Simulation summary

r2SCAN+rVV10 run on polar o-phase of Hf0.5Zr0.5O2 (Pca2₁), lattice-matched to the polar phase's (011) plane under +2% biaxial strain, own minimum-energy orientation, cation disorder from a single Hf16Zr16O64 SQS finished: volume per cation site = 34.32 Å³, mean in-plane stress (positive if tensile) = 7.0 GPa
r2SCAN+rVV10 run on polar orthorhombic (Pca21) HfO2 with Mg on 3.12% of the cation sites and W on 3.12% of the cation sites, stress-free, one quasi-random Hf30MgWO64 cell, uniform polarization reversal through the tetragonal structure (remark: the tetragonal structure is no minimum here, so the path may pass by others) finished: volume per cation site (at the transition state) = 33.08 Å³, calculated band gap (at the transition state) = 3.05 eV
r2SCAN+rVV10 run on wurtzite GaN co-doped with Ca (8.33% of cation sites) and Hf (8.33% of cation sites), (0001) film biaxially strained by +2%, one Ga40Ca4Hf4N48 SQS, P reversal in 48 f.u., lowest path found, path unconstrained finished: volume per cation site (at the transition state) = 24.89 Å³, c/a ratio (at the transition state) = 1.560, calculated band gap (at the transition state) = 1.84 eV
r2SCAN+rVV10 run on polar Pca2₁ ZrO2 with anion-site N at 3.12% and charge-compensating O vacancies at 1.56% of the O sites, coherent with the polar phase's (111) plane at +2% biaxial strain, in its own energetically preferred orientation, Zr32O61N2 simulation cell finished: volume per cation site = 34.75 Å³, mean in-plane stress (positive if tensile) = 6.2 GPa
r2SCAN+rVV10 run on zinc-blende-type ZnO alloyed with Mn at a cation fraction of 8.33%, fully relaxed Zn44Mn4O48 supercell, one special quasi-random structure finished: volume per cation site = 23.61 Å³, net spin moment of the cell (from a start with parallel spins) = 20 μB
r2SCAN+rVV10 run on non-polar orthorhombic (Pbcn) HfO2 with La on 6.25% of the cation sites and compensating vacancies on 1.56% of the O sites, with the dopants filling adjacent cation planes in turn, normal to the polar phase's b axis, Hf30La2O63 periodic cell, no epitaxial constraint, relaxed lattice finished: volume per cation site = 36.38 Å³
r2SCAN+rVV10 run on polar orthorhombic (Pca21) ZrO2 with La on 6.25% of the cation sites, Sc on 6.25% of the cation sites and compensating vacancies on 3.12% of the O sites, stress-free, one quasi-random Zr28La2Sc2O62 cell (remark: a more distorted form of the stress-free polar phase is lower) finished: volume per cation site = 34.54 Å³, mean polar displacement of the anions from their fluorite sites = 0.251 Å
r2SCAN+rVV10 run on Al-doped wurtzite Zn0.67Mg0.33O with Al on 4.17% of cation sites and charge-compensating vacancies on 2.08% of cation sites, stress-free, one Zn29Mg16Al2O48 SQS, homogeneous ferroelectric reversal along the path through the layered-hexagonal nonpolar reference finished: volume per cation site (at the transition state) = 22.36 Å³, c/a ratio (at the transition state) = 1.351, calculated band gap (at the transition state) = 2.09 eV
r2SCAN+rVV10 run on polar o-ZrO2 co-doped with cation-site V (6.25%) and anion-site N (3.12%), fully relaxed Zr30V2O62N2 supercell, one special quasi-random structure finished: volume per cation site = 33.82 Å³, mean polar displacement of the anions from their fluorite sites = 0.262 Å
r2SCAN+rVV10 run on titanium-doped Hf0.25Zr0.75O2 in the polar Pca2_1 phase, Ti on 6.25% of cation sites, unstressed, one Zr23Hf7Ti2O64 SQS, uniform polarization inversion, polar → tetragonal → reversed polar finished: volume per cation site (at the transition state) = 33.61 Å³, calculated band gap (at the transition state) = 3.58 eV
r2SCAN+rVV10 run on polar orthorhombic (Pca21) Hf0.5Zr0.5O2 with Er on 6.25% of the cation sites and compensating vacancies on 1.56% of the O sites, (001) film at 0% biaxial strain, one quasi-random Hf15Zr15Er2O63 cell, uniform polarization reversal through the tetragonal structure (remark: 4f levels left out) finished: volume per cation site (at the transition state) = 33.85 Å³, calculated band gap (at the transition state) = 4.25 eV
r2SCAN+rVV10 run on rock salt ZnO with Na on 16.7% of the cation sites and In on 16.7% of the cation sites, stress-free, one quasi-random Zn32Na8In8O48 cell finished: volume per cation site = 20.73 Å³
r2SCAN+rVV10 run on Si,C-codoped wurtzite Al0.67Sc0.33N with 2.08% of the cation sites occupied by Si and 2.08% of the anion sites by C, stress-free, one Al31Sc16SiCN47 SQS, homogeneous ferroelectric reversal along the path through the layered-hexagonal nonpolar reference finished: volume per cation site (at the transition state) = 21.93 Å³, c/a ratio (at the transition state) = 1.282, calculated band gap (at the transition state) = 1.85 eV
r2SCAN+rVV10 run on ZrO2:In (Pca2₁, 6.25% cation-site substitution, 1.56% of O sites vacant for charge balance), film orientation (111), biaxial strain -2%, one Zr30In2O63 SQS, switching path: uniform, via Pbcm, oxygen through the cation planes finished: volume per cation site (at the transition state) = 32.92 Å³, calculated band gap (at the transition state) = 3.79 eV
r2SCAN+rVV10 run on rock salt ZnO with Ge on 4.17% of the cation sites and compensating vacancies on 4.17% of the cation sites, stress-free, one quasi-random Zn44Ge2O48 cell finished: volume per cation site = 19.17 Å³
r2SCAN+rVV10 run on cation-codoped polar orthorhombic ZrO2 containing Ca (6.25% of cation sites) and Ta (12.5% of cation sites), fully relaxed Zr26Ta4Ca2O64 supercell, one special quasi-random structure finished: volume per cation site = 33.87 Å³, mean polar displacement of the anions from their fluorite sites = 0.268 Å
r2SCAN+rVV10 run on HfO2:Ca (Pca2₁, 6.25% cation-site substitution, 3.12% of O sites vacant for charge balance), film orientation (001), biaxial strain 0%, one Hf30Ca2O62 SQS, switching path: uniform, via Pbcm, oxygen through the cation planes finished: volume per cation site (at the transition state) = 32.89 Å³, calculated band gap (at the transition state) = 3.89 eV
r2SCAN+rVV10 run on polar orthorhombic (Pca21) HfO2 with Al on 6.25% of the cation sites and V on 6.25% of the cation sites, stress-free, one quasi-random Hf28Al2V2O64 cell, uniform polarization reversal with the polar and spacer layers swapping roles finished: volume per cation site (at the transition state) = 34.16 Å³, calculated band gap (at the transition state) = 2.29 eV
r2SCAN+rVV10 run on polar orthorhombic (Pca21) ZrO2 with Ti on 12.5% of the cation sites, (001) film at 0% biaxial strain, one quasi-random Zr28Ti4O64 cell, lowest unconstrained path found for polarization reversal in 32 formula units finished: volume per cation site (at the transition state) = 33.52 Å³, calculated band gap (at the transition state) = 3.63 eV
r2SCAN+rVV10 run on La-doped antipolar o-Hf0.5Zr0.5O2 (Pbca), La on 6.25% of cation sites, 1.56% compensating and 3.12% uncompensated V_O as fractions of O sites, fully relaxed Hf15Zr15La2O61 supercell, one special quasi-random structure finished: volume per cation site = 33.70 Å³
r2SCAN+rVV10 run on zinc blende AlN co-doped with 8.33% Ca and 8.33% Sn on the cation sites, fully relaxed Al40Ca4Sn4N48 supercell, one special quasi-random structure finished: volume per cation site = 22.46 Å³
r2SCAN+rVV10 run on HfO2:Eu (Pca2₁, 18.8% cation-site substitution, 4.69% of O sites vacant for charge balance), fully relaxed Hf26Eu6O61 supercell, one special quasi-random structure (remark: the polar phase is strongly distorted; a more distorted form of the stress-free polar phase is lower) finished: volume per cation site = 34.58 Å³, mean polar displacement of the anions from their fluorite sites = 0.185 Å
r2SCAN+rVV10 run on Mg/Si co-substituted Al0.75Sc0.25N in the layered hexagonal phase, kept flat, with cation-site fractions of 4.17% and 4.17%, respectively, fully relaxed Al32Sc12Si2Mg2N48 supercell, one special quasi-random structure finished: volume per cation site = 21.22 Å³, c/a ratio = 1.249
r2SCAN+rVV10 run on Hf0.5Zr0.5O2:Ga (Pca2₁, 12.5% cation-site substitution, 3.12% of O sites vacant for charge balance), (001) film biaxially strained by 0%, one Hf14Zr14Ga4O62 SQS, P reversal in 32 f.u., lowest path found, path unconstrained finished: volume per cation site (at the transition state) = 33.24 Å³, calculated band gap (at the transition state) = 4.17 eV